DFT results

N2 O3 Rb2 S1 Se2 (space group #6); DFT-PBEsol (remark: doubtful: the cell and its end members may not have kept one structure); enthalpy of mixing ΔH_mix from the Pm end members Rb2N2O3S3 and Rb2N2O3Se3 37.49 meV/atom